gaseous SiEt4, name: tetraethylsilane by G0W0@ωB97X-D3(BJ)//ωB97X-D3(BJ) → binding energy of occupied level 1, counted from the highest, with levels of like energy grouped 10.1 eV, binding energy of occupied level 2, counted from the highest, with levels of like energy grouped 12.1 eV, binding energy of occupied level 3, counted from the highest, with levels of like energy grouped 12.5 eV, binding energy of occupied level 4, counted from the highest, with levels of like energy grouped 12.7 eV, binding energy of occupied level 5, counted from the highest, with levels of like energy grouped 13.0 eV, binding energy of occupied level 6, counted from the highest, with levels of like energy grouped 13.3 eV
reaction Cu(Cp)* → Cu* + (Cp)* on Al/Cu-terminated η2-CuAl(001) (axes b < c < a) by rev-vdW-DF2 → TS Cu···C distance (bond cleavage) 2.72 Å, imaginary frequency of the transition state (magnitude, rigid slab) 53 1/cm, Bader charge on the adsorbate in the transition state (net) -1.33 e, zero-point energy correction to the forward activation energy -0.04 eV
zircon-type hafnium silicate, V_Si, charge +2, spin 2, about Cs symmetry, nucleus: O with 1 O at 1.32 Å and 1 Hf at 2.27 Å, 6.44 Å from the atom with the most spin by DD-PBE0 on HSE06 geometries (remark: a lower, rearranged state exists; the state is in doubt; the sign means little, as η is near 1) → ¹⁷O quadrupole coupling constant 14.5 MHz
HfZrO4 (Pc), C on O's site next to Y on Hf's site, polar orthorhombic phase, Hf and Zr in alternate (001) planes, charge 0, spin 1/2, on the O site with 2 Hf and 2 Zr at a mean 2.19 Å, about C1 symmetry, nucleus: O with 2 Zr at 2.10 to 2.17 Å, 1 Hf at 2.18 Å and 1 Y at 2.23 Å, 2.89 Å from the atom with the most spin by hybrid DFT (HSE06) (remark: this charge is never the stable one) → atomic p spin population ρp (PAW sphere) 0.009 electrons
gas-phase dissociative ionization e⁻ + BMe3(OMe2) → BMe3 + Me2O⁺ + 2 e⁻ by B2GP-PLYP-D3(BJ)//ωB97X-D3(BJ) (remark: not checked against measurements) → thermochemical onset at 0 K 9.98 eV
polar orthorhombic (Pca21) Hf0.5Zr0.5O2 with Na on 6.25% of the cation sites and compensating vacancies on 4.69% of the O sites, 0 GPa, Hf15Zr15Na2O61 quasirandom supercell, single configuration by DFT (r2SCAN) (remark: not checked against measurements) → lattice parameter a 5.240 Å, unit-cell dimension along the b axis 5.063 Å, c lattice parameter 5.115 Å
the aqueous cleavage of the Si-C bond of Si(OH)3-CH3 (a cluster model of a low-k organosilicate) by HF2⁻, 4 further explicit waters, etchant at 1 mol/L, an alternative to the lowest path found, direct path with no adduct by r²SCAN-D4/SMD//B3LYP-D4 (remark: this method missed its lab check) → free energy of activation ΔG_act (25 °C, max. rise from reactants or any prior minimum) 145.7 kJ mol⁻¹
amorphous InGaZnO4, Ga atom (bonded to 4 O; to 5 O without the defect; 3.77 Å from the defect) at an O vacancy with one H 2.7 Å away (charge -1; as H on metal; the missing O was bonded to 1 In and 3 Zn; the metals nearest to the vacant site are In at 1.4 Å, Zn at 2.2 Å, Zn at 2.4 Å, Zn at 3.0 Å and In at 3.2 Å) by DFT (r2SCAN) (remark: not checked against measurements; a learned potential made the glass; metals trap two of the electrons, and in HSE06 such forms are almost never as stable as charge +1; includes a lasting rearrangement of the glass; without the cell's charged background, about 0.2 eV higher per unit of positive charge; with the core hole its sign may differ) → initial-state Ga 1s core-level binding energy shift relative to the Ga average in the defect-free film 0.53 eV, initial-state Ga 1s core-level binding energy shift relative to the same atom in the defect-free structure 0.13 eV
the gas-phase protolysis Ir(CH2CHCHCH2)Cp + HCl → Ir(CH2CHCHCH2)Cl + CpH by transition-state theory with Eckart tunneling on ωB97M-V//ωB97X-D3(BJ) (remark: this method missed its lab check on rates) → log10 rate constant (cm3 molecule-1 s-1, 100 °C, high-P limit) -30.3, log10 rate constant (cm3 molecule-1 s-1, 200 °C, high-P limit) -26.6, log10 rate constant (cm3 molecule-1 s-1, 300 °C, high-P limit) -24.1, log10 rate constant (cm3 molecule-1 s-1, 400 °C, high-P limit) -22.4
amorphous indium gallium zinc oxide (In:Ga:Zn = 1:1:4 in atomic ratio) with interstitial hydrogen by DFT (r2SCAN) (remark: a learned potential made the glass; the activation energy is too high, to judge by measurements) → σ(Em) for long-range migration from the deepest site, over samples, q = +1 0.08 eV
Ru(PhEt)(chd) adsorbed on Ru(0001) precovered with 7.5 CO per nm², 1.59 nm² cell, PhEt: ethylbenzene, chd: 1,3-cyclohexadiene by r²SCAN+rVV10//rev-vdW-DF2 (remark: the same calculation in rev-vdW-DF2 missed its lab check on clean surfaces) → adsorption energy E_ads (negative = bound) -2.35 eV, change in adsorption energy relative to the clean surface (positive = weaker binding) 0.04 eV
beta-gallium oxide, C_O-Zr_Ga pair, charge -1, on the Ga site with 6 O at 1.94 to 2.08 Å and the O site with 4 Ga at 1.87 to 2.08 Å, atom: Ga with 1 C at 1.93 Å and 5 O at 1.93 to 2.46 Å, 1.9 Å from the defect by PBEsol ΔSCF on r²SCAN geometries (remark: such values missed their lab check, which had only other elements) → gallium 2p core-electron binding energy minus its value at the same site in the defect-free lattice -0.99 eV, Ga 2p XPS chemical shift vs. the mean of all gallium sites in the defect-free crystal -1.05 eV
a-SiO2 surface at a coverage of 4.1 OH/nm², band of the symmetric N-C stretch of CH3 bonded to N (mixed with the Si-O stretch of OH bonded to Si; Si-N stretch of N bonded to two C and Si; the lower in wavenumber of 2 such; one mode per cell) at the reacting site after the step O-H* + SiMe2(NMe2)2 → O-SiMe(NMe2)2* + CH4, cell covering 1.5 square nanometres by r²SCAN+rVV10 (remark: not checked against measurements; one small patch, and a learned potential made the glass; the product may have lower forms) → IR intensity per cell with the field normal to the surface 78 km/mol
amorphous In-Ga oxide (In:Ga = 1:5), O atom (bonded to 1 In and 3 Ga; to 1 In and 2 Ga without the defect; 3.92 Å from the defect) at an O vacancy (charge +2; the missing O was bonded to 3 Ga; nearest metals Ga at 1.9 Å, Ga at 2.2 Å, Ga at 2.8 Å, Ga at 3.0 Å and Ga at 3.3 Å) by DFT (r2SCAN) (remark: not checked against measurements; a learned potential made the glass; includes a lasting rearrangement of the glass; without the cell's charged background, about 0.2 eV higher per unit of positive charge; with the core hole its sign may differ) → initial-state O 1s core-level binding energy shift relative to the O average in the defect-free film -0.20 eV, initial-state O 1s core-level binding energy shift relative to the same atom in the defect-free structure -0.40 eV
N dangling bond (backed by two Si) with added F near the interface of Si3N4 on the polar faces of GaN, interface 2 between GaN (N face, (000-1)) and amorphous Si3N4, 1.8 Å into the Si3N4 by hybrid DFT (HSE06) (remark: one site in one model) → integrated spin density in charge state +1 1 μB, nearest-neighbour distance of the F atom (F–N), q = +1 1.447 Å, IAO charge of the F atom, charge state +1 -0.23 e, highest Hirshfeld atomic spin density, on N, q = +1 0.76 μB
pseudomorphic Al0.25Ga0.75N on GaN(0001), N atom (bonded to 1 H at 1.00 Å and 3 Ga at 1.96 Å; bonded to the added H; 3.9 Å into the GaN from the interface at the Ga face (0001) of GaN) at interstitial H (charge +1; 5.0 Å into the GaN from the interface at the Ga face (0001) of GaN) in a stack by PBEsol ΔSCF on HSE06 geometries (remark: atoms' shifts narrowly missed their lab check; one small model of the interface; the alloy is an ordered stand-in) → N 1s core-level shift relative to the mean binding energy inside defect-free GaN 1.11 eV, N 1s initial-state shift with respect to the average binding energy in the interior of the GaN without the defect 0.73 eV, ΔEB(N 1s), final-state component, referred to the average line inside the GaN in the defect-free structure 0.38 eV
NO* → N* + O* step on the mixed Hf–N-terminated HfN(100) slab by harmonic transition-state theory on r²SCAN+rVV10//rev-vdW-DF2 (remark: the same calculation in rev-vdW-DF2 missed its lab check on barriers; the path may rise further; only an estimate, as no saddle converged) → lg(k_fwd/s⁻¹) at 200 °C 10.4, lg(k_fwd/s⁻¹) at 300 °C 10.8, lg(k_fwd/s⁻¹) at 400 °C 11.1, log10 of the reverse rate constant in s⁻¹ at 300 °C, per site at unit coverages -3.3
surface-hydroxylated m-HfO2(-111) (2.3 OH_t and 2.3 OH_br per nm²), intact adsorbed CH2, surface concentration Γ = 0.76 nm⁻² by r²SCAN on r²SCAN+rVV10 geometries (remark: at best metastable, as a reacted form is lower; a bond of the surface opens) → change in vacuum level on adsorption (after minus before) 0.00 eV
magnesium oxide, Al_Mg-B_Mg pair, charge +1, spin 1/2, about Cs symmetry, nucleus: Al with 6 O at 1.91 to 2.07 Å, part of the defect, 3.5 Å from the atom with the most spin by r²SCAN on HSE06 geometries (remark: the isotropic part lacks core polarization) → a_iso(²⁷Al) -0.38 MHz, ²⁷Al anisotropic hyperfine constant b (A∥ = a + 2b) 0.52 MHz
amorphous In-Ga-Zn oxide (In:Ga:Zn = 2:1:3), Ga atom (bonded to 4 O; 3.94 Å from the defect) at interstitial H (charge -1; as H on metal; nearest metals Zn at 1.7 Å, Zn at 1.9 Å, Zn at 2.5 Å, Zn at 2.8 Å and Zn at 3.1 Å) by HSE06 on r²SCAN geometries (remark: such values missed their lab check; a learned potential made the glass; usually not the lowest form at this charge; includes a lasting rearrangement of the glass) → C_Q (e²qQ/h) of ⁷¹Ga 4.5 MHz
(10-10) surface of β-Si3N4 terminated by NH2 (4.5 nm⁻²) and NH (4.5 nm⁻²), etch step (*N)2SiF2 + HCl(g) → (*N)SiClF2 + *NH (HCl breaking the Si-N back bond; once the site has reacted with 1 HF), computational cell spanning 1.32 nm² in the surface plane by HSE06-D3(BJ)//r²SCAN+rVV10 with a ωB97M-V cluster correction (remark: not checked against measurements) → E_rxn (product minus isolated reactants) -0.42 eV
wurtzite InN (P63mc), La on In's site, neutral by r²SCAN + T-matrix (remark: not checked against measurements) → lowest phonon resonance frequency (sharp or broad resonance) in the scattering phase shifts 2.1 THz
amorphous InGaZn4O7 capped with amorphous Al2O3, Ga atom (bonded to 5 O at 1.88 to 2.02 Å; bonded to the added O; 0.3 Å into the amorphous InGaZn4O7 from the interface) at interstitial O (charge -2; 0.6 Å into the amorphous Al2O3 from the interface) in a stack by PBEsol ΔSCF on HSE06 geometries (remark: atoms' shifts narrowly missed their lab check; one small model of the interface; includes a wider rearrangement of the stack) → ΔBE(Ga 2p) vs. the interior mean of defect-free amorphous InGaZn4O7 -0.61 eV, Ga 2p ΔBE (initial-state part, ref. mean BE inside a-InGaZn4O7 without the defect) -0.82 eV, final-state shift ΔEFS(Ga 2p) vs. the mean line inside a-InGaZn4O7 without the defect 0.21 eV
Si3N4 on Si(001), Si atom (bonded to 4 Si at 2.35 to 2.38 Å; 3.8 Å from the defect's centre; 9.3 Å into the Si from the interface) at a Si vacancy (charge 0; 9.3 Å into the Si from the interface) in a stack by HSE06 ΔSCF (remark: atoms' shifts narrowly missed their lab check; one small model of the interface; the frozen core made Si's shifts 12% too large in test molecules) → binding-energy shift of the Si 2p photoemission line from its mean position in the defect-free Si interior -0.12 eV
gas-phase dissociation LaCl3(py)⁻ → LaCl2(py)⁻ + Cl, py: pyridine by ωB97M-V//ωB97X-D3(BJ) (remark: not checked against measurements) → dissociation energy D_0 4.60 eV
SiH4 on the Si-terminated IrSi(011) surface (axes b < a < c) with a precoverage of 8.9 Cl per nm², 1.57 nm² of surface per periodic cell by optB88-vdW//rev-vdW-DF2 (remark: the same calculation in rev-vdW-DF2 missed its lab check on clean surfaces) → adsorption energy E_ads (negative = bound) -0.27 eV
gaseous Mg(OH)(hfac)⁺, doublet, cation of: (hexafluoroacetylacetonato)(hydroxo)magnesium by ωB97X-D3(BJ) → Mg Hirshfeld charge 0.79 e, Hirshfeld (stockholder) charge of coordinated OH -0.35 e, total Hirshfeld charge on the hfac ligand 0.56 e, Hirshfeld ρs(Mg) 0.01, integrated spin density on the OH ligand (Hirshfeld partitioning) 0.00, hfac ligand Hirshfeld spin population 0.99
pristine (110) surface of rutile GeO2, ordered monolayer of the amine C18H39N (R-NH2 → RNH2*, R = octadecyl) by rev-vdW-DF2 (remark: this kind of calculation missed its lab check; sensitive to the slab's thickness; at one density or more, not every molecule is bonded to the surface) → molecular areal density of lowest energy per molecule (candidates 2.8, 3.74 and 4.2) 2.80 molecules/nm²
hydroxylated α-Al2O3(0001) surface with 15.3 nm⁻² of bridging OH, reaction O-H* + SiH3Me → O-SiH2Me* + H2 (first ligand exchange), calculated in a cell of 1.37 square nanometers by transition-state theory on RPBE//r²SCAN+rVV10 (remark: r2SCAN+rVV10 missed its lab check on barriers; a higher saddle may lie on the way) → log10 of the pseudo-first-order rate constant (s⁻¹) for reaction of a free site with the gas at 1 Torr and 100 °C -23.1, log10 of the pseudo-first-order rate constant (s⁻¹) for reaction of a free site with the gas at 1 Torr and 200 °C -18.0, log10 of the pseudo-first-order rate constant (s⁻¹) for reaction of a free site with the gas at 1 Torr and 300 °C -14.7, log10 of the pseudo-first-order rate constant (s⁻¹) for reaction of a free site with the gas at 1 Torr and 400 °C -12.4
interstitial oxygen close to the interface of SiO2 with the (11-20) face of 4H-SiC, 7.4 Å into 4H-SiC from interface 2, configuration with 1 C + 1 Si neighbours in the 0 state and 4 Si neighbours in the -2 state by DFT (r2SCAN) (remark: one site in one model; a metastable level in HSE06; the same calculation in HSE06 missed its lab check) → (-1/-2) charge transition level above the VBM of 4H-SiC 1.26 eV
a-InGaO (In:Ga = 2:1), O atom (bonded to 4 In; 3.52 Å from the defect) at interstitial H (charge +1; as a hydroxyl; nearest metals In at 2.5 Å, In at 2.7 Å, In at 2.7 Å, In at 2.8 Å and In at 2.9 Å) by LAK on r²SCAN geometries (remark: such values missed their lab check; a learned potential made the glass) → ¹⁷O quadrupolar coupling constant C_Q -3.51 MHz
gold (No. 225), Li_Au by PBEsol on r²SCAN geometries (remark: not checked against measurements) → dissolution energy of Li, referenced to bulk Li -1.36 eV